First-principles data

compound, symmetry, case, functional, remark, result
reactant complex of the gas-phase abstraction Rh(MeCp)(chd) + NH2 → Rh(cyclo[C(CH2)CHCHCHCH])(chd) + NH3, -, "doublet; chd: 1,3-cyclohexadiene", ωB97X-D3(BJ), -, entropy relative to the separated reactants at 298 K and 1 bar -84.6 J/(mol K); sum of Hirshfeld atomic charges Σq over the fragment from reactant 1 -0.03 e; fragment spin population of reactant 1 0.00
Zn2SiO4 with an amorphous structure, -, "reaction Si-O + H2 → Si-H + H-O of one molecule with one Si-O bond, one representative site: d(Si–O) = 1.61 Å, attacked Si neighbors 4 O, leaving O neighbors 1 Si + 2 Zn, ∠Si–O–X = 118°, 148° from this bond", transition-state theory on r²SCAN+rVV10, "not checked against measurements; a learned potential made the glass; other bonds change too; reducing the cations instead may be far more favourable; the highest of 2 saddles; rough, as the saddle's unstable mode wasn't resolved; the attacked bond doesn't fully break; a higher saddle may lie on the way; no tunnelling or back reaction", "log10 prefactor (s⁻¹, incl. ZPE term, 25 °C) 10.4; log10 prefactor (s⁻¹, incl. ZPE term, 400 °C) 11.1; log10 prefactor (s⁻¹, incl. ZPE term, 900 °C) 11.2"
IrAl3, P63/mmc, "(0001) surface, Na3As-type structure, 15.5 Å slab, with a stepped cut in a cell of 8.53 × 8.53 Å at 60°, on one of the slab's two faces, for the outermost Al atom", r2SCAN, r2SCAN probably overstates the clean faces' magnetism; may depend on the slab's thickness, "q_Bader (lower of 2 distinct values) 0.71 e; Bader partial charge QB (max. of 2 distinct values) 1.36 e; nearest-neighbour Al-Al distance, smaller of 2 distinct values 2.502 Å; nearest-neighbor Al–Al bond length, maximum of 2 distinct values 2.656 Å"
h-BN, "P6_3/mmc, #194", "substitutional magnesium impurity at the boron site paired with a substitutional magnesium impurity at the boron site (Mg_B–Mg_B), at the measured lattice, charge -1, spin 1/2, about C1 symmetry, nucleus: N with 1 B at 1.38 Å and 2 Mg at 1.92 to 2.00 Å, with the most spin", r²SCAN on HSE06 geometries, this charge is never the stable one, ¹⁴N nuclear quadrupole coupling constant 4.12 MHz; N↑ − N↓ in the atom's Voronoi cell 0.766 electrons
hydroxyl-terminated wurtzite ZnO(0001) with bridging OH at a surface density of 5.6 nm⁻², -, "surface O atom (bonded to H and Zn, and to Al of the adsorbate; 0.7 Å above the adsorbate-free surface's top heavy atom) beside reacted AlEt3 (split into C4H10Al (on O) and C2H5 (on Zn)), adsorption density 0.92 nm⁻²", PBEsol ΔSCF on r²SCAN+rVV10 geometries, "its lab check passed, but had no case like this; the slab has an unscreened polarization field; the slab's own field lowers the top's lines by roughly 0.2 eV against the substrate's; other products may be lower", binding energy Eb of the oxygen 1s level with respect to the vacuum level of the surface without adsorbates (calibrated to one measured line) 535.40 eV; ΔBE(O 1s) vs. the substrate peak 1.88 eV
Ni3Si, "Pm-3m, #221", "sulfur interstitial defect (S_i), lowest-energy site, S coordinated by 6 Ni and 2 Si, S from H2S with H2 as by-product", r2SCAN, "not checked against measurements; the small cell strains the interstitial, raising its energy", dissolution energy neglecting zero-point vibrations 4.43 eV; dissolution energy including zero-point vibrational energy 4.36 eV
α-Al2O3, R-3c, "Ge on Al's site next to interstitial O, in its lowest form at each charge", DD-r²SCAN, the pair may not be bound; not checked against measurements, (+1/−1) thermodynamic transition level above the valence band edge 4.83 eV; pressure coefficient of the (+1/-1) transition level relative to the valence band maximum 3 meV/GPa; rate of change with pressure of EC − ET for the (+1/-1) level 47 meV/GPa
gas-phase ion-pair formation e⁻ + ZrH(vinyl)3 → ZrH(vinyl)2⁺ + C2H3⁻ + e⁻, -, -, PBE0-D3(BJ)//ωB97X-D3(BJ), not checked against measurements, thermochemical threshold at 0 K 9.02 eV
rhombohedral BaTiO3, R3m, "P on Ti's site, with the pure elements as reservoirs", rev-vdW-DF2 with HSE06 band edges, not checked against measurements, energy of defect formation with the Fermi level at the gap centre 3.27 eV; stable charge state q at midgap EF 1 e
Ge, "P6_3/mmc, #194", "hexagonal-diamond structure, in tension along [0001], other stresses relaxed", r2SCAN, this method missed its lab check, tensile σ_ideal (first true-stress peak) 14.6 GPa; σ_ideal/E 0.085
Ta4N5, "I4/m, #87", "substitutional tungsten impurity at the tantalum site (W_Ta), element-rich limits at μi = μi(pure element) or where a vacancy formation energy reaches zero, other compounds neglected", optB86b-vdW on r²SCAN geometries, not checked against measurements, "defect formation energy of dissolved W, Ta-rich chemical potentials, bulk W reference 2.11 eV; defect formation energy of dissolved W, N-rich chemical potentials, bulk W reference -0.45 eV"
gaseous PF2Cl, -, name: chlorodifluorophosphine, binary-encounter-Bethe (BEB) theory on G0W0 levels//ωB97X-D3(BJ), not checked against measurements, electron collisional ionisation rate coefficient in a Maxwellian plasma with kT_e = 2 eV 8.6e-17 m³/s; electron collisional ionisation rate coefficient in a Maxwellian plasma with kT_e = 3 eV 9.2e-16 m³/s; electron collisional ionisation rate coefficient in a Maxwellian plasma with kT_e = 5 eV 7.5e-15 m³/s; electron collisional ionisation rate coefficient in a Maxwellian plasma with kT_e = 10 eV 4.6e-14 m³/s
"H2O2/NH3 oxidation of the Ge-Ge bond in GeH(OH)2-GeH3, a cluster model of germanium, in water", -, stepwise oxidation by 1 molar preassociated etchant with 3 added explicit waters, r²SCAN-D4/SMD//B3LYP-D4, "this method missed its lab check; in ωB97M-V/SMD it lies below a neighboring minimum, so is no barrier from that side", Gibbs free energy difference ΔG at 25 °C of transition state 1 (Ge-O formation accompanied by H transfer) with respect to the sum of the isolated reactants 29.3 kJ mol⁻¹
SiF3N(CH3)2* dissociating to N(CH3)2* + SiF3* on Mo/Si-terminated tetragonal MoSi2 (110), -, -, r²SCAN+rVV10//rev-vdW-DF2, not checked against measurements, "surface reaction energy ΔE, each adsorbate in its own cell -0.27 eV"
α-cristobalite SiO2(101) slab terminated by 4.9 single Si–OH groups per nm² of surface, -, "etch step (*O)SiF3 + HF(g) + H2O(g) → *OH + H2O(g) + SiF4(g) (HF breaking the last Si-O back bond, with H2O as the proton's relay), lateral cell size: 1.63 nm²", HSE06-D3(BJ)//r²SCAN+rVV10 with a ωB97M-V cluster correction, r2SCAN+rVV10 missed its lab check on barriers; a barrierless path may exist; a higher saddle may lie on the way; the saddle covers only a later part of the step; the saddle covers only part of the step, "energy barrier from the adsorbed reactants to the transition state 0.56 eV; TS energy relative to isolated reactants -0.67 eV; reverse activation barrier with respect to the adsorbed final state 0.37 eV; overall energy barrier (largest increase from any state to a subsequent one, including desorption) 1.32 eV"
single adatom of Sn at a step of type A (square microfacet) on Rh(111), -, -, RPBE, -, adatom energy at the step bottom relative to the terrace -0.839 eV